At the rev-vdW-DF2 level, the band of the Hf-O stretch of OH bonded to Hf (one mode per cell) at the reacting site before the step O-H* + MoOCl4 → O-MoOCl3* + HCl on HfO₂(1̄11) (monoclinic, hydroxylated, terminal OH 2.3/nm², bridging OH 2.3/nm²) (A_cell = 1.3 nm²) (remark: other bonds also changed, which the equation doesn't show) shows a d_avg of the bonds involved in the stretching mode of 2.050 Å.